DFT results

formula & symmetry & case & theory & result \\
\hline
In1 Pd1 Rh1 Zn1 & F-43m & at the lattice parameters of CdRhPdZn & WC & computed band gap 0.00 eV \\
CsSbTe2 & R3m & - & GGA-PBEsol & lowest optical phonon at the zone centre (negative if imaginary) 47.06 cm⁻¹ \\